WMoS3Te in No. 156
functional: HSE06+D3(BJ)
average volume per atom: 18.1 A^3/atom

LaAgMgAl4 in No. 123
functional: r2SCAN+rVV10
average volume per atom: 21.0 A^3/atom

Cu4SSeTe2 in P3m1, +3% biaxial strain in the (10-10) plane
functional: MACE-MPA-0 (machine-learned potential)
average volume per atom: 22.8 A^3/atom

ScIn3Te6 in No. 146
functional: PBEsol
average volume per atom: 31.4 A^3/atom

Al3P2As in No. 44, at a pressure of 1 GPa
functional: PET-OMat-S (machine-learned potential)
average volume per atom: 21.4 A^3/atom

Co3PtAl4 in No. 146
functional: HSE06
remark: doubtful
average volume per atom: 13.5 A^3/atom

SrIrCuZn in No. 160
functional: HSE06
average volume per atom: 21.5 A^3/atom

TiMo2Pt in No. 216
functional: r2SCAN
average volume per atom: 15.5 A^3/atom

V4WRu in No. 65, biaxial ε_∥ = -1%, (001) plane
functional: PET-MAD-S 1.6 (machine-learned potential)
average volume per atom: 13.6 A^3/atom

HfIr2Ga in No. 139
functional: r2SCAN+SOC
average volume per atom: 15.6 A^3/atom

AlPS2Se2 in No. 5
functional: PET-OMAD-S+D3(BJ) (machine-learned potential)
remark: doubtful: it relaxed to a cell whose proportions differ from the given one's by over 8%
average volume per atom: 21.9 A^3/atom

LiAlSnS4 in No. 82
functional: PBEsol
average volume per atom: 22.7 A^3/atom